Calculated properties

[PBEsol] ordered Cd0.25Zn0.75S0.75Te0.25 [P3m1]: volume per atom = 22.7 Å³/atom
[PBEsol] Ni2Cu3 [C2/m], -1% uniaxial strain along [100]: volume per atom = 10.9 Å³/atom